| compound | case | functional | remark | sample-to-sample standard deviation of the sum of the lowest formation energy and the long-range migration barrier, charge state +1 [eV] |
|---|---|---|---|---|
| H interstitial defect in amorphous SnO2 | E_F = E_CBM, μ = ½E(H2) | r2SCAN | a learned potential made the glass; the activation energy is too high, to judge by measurements on In-Ga-Zn oxides | 0.12 |